cubic Mg3ZrCu4 [Im-3m, No. 229] was studied in HSE06 hybrid DFT, where its calculated band gap equals 0.00 eV.
Within HISS+SOC, In3GaSb4 [Pmm2] is found to have a calculated band gap of 0.31 eV.